Simulation summary

Within rev-vdW-DF2, an antiparallel bilayer of CdI2-type PbCl2 in AbC AcB stacking (sites lettered from the bottom, anions in capitals) (remark: not checked against measurements) is found to have a vertical distance between the nearest atomic planes of adjacent layers of 2.686 Å, a potential step (top vacuum minus bottom vacuum) of -80.7 mV, an interlayer shear mode of rigid layers of 17.7 cm-1, a rigid-layer LBM frequency of 25.2 cm-1 and a ⟨φ⟩_top − ⟨φ⟩_bottom (layer averages of the electrostatic potential at the atoms) of -81.4 mV.
Within r2SCAN+rVV10, a bilayer of BiTeCl (Cl-Bi-Te from the bottom) on BiTeCl (Te-Bi-Cl from the bottom) in AbC AbC stacking (sites lettered from the bottom, anions in capitals) (remark: not checked against measurements) is found to have a vertical distance between the nearest atomic planes of adjacent layers of 2.719 Å, an interlayer shear mode of rigid layers of 14.0 cm-1 and a rigid-layer LBM frequency of 22.4 cm-1.
a bilayer van der Waals heterostructure of MgCl2 on ZrS2 with parallel AbC AbC stacking (sites lettered from the bottom, anions in capitals, strained to a common lattice) was studied in rev-vdW-DF2 (remark: not checked against measurements), where its vertical distance between the nearest atomic planes of adjacent layers equals 3.032 Å, its potential step (top vacuum minus bottom vacuum) equals 107.5 mV, its interlayer shear mode of rigid layers equals 20.6 cm-1 and its rigid-layer LBM frequency equals 41.9 cm-1.
Within r2SCAN+rVV10, PtSSe (Se-Pt-S from the top) on PtS2 in the AbC AbC stacking (sites lettered from the bottom, anions in capitals, strained to a common lattice) (remark: not checked against measurements) is found to have a vertical distance between the nearest atomic planes of adjacent layers of 2.672 Å, a potential step (top vacuum minus bottom vacuum) of 699.5 mV, an interlayer shear mode of rigid layers of 25.2 cm-1, a rigid-layer LBM frequency of 25.0 cm-1 and an interlayer electron transfer (bottom to top) of 0.82 ×10¹² cm⁻².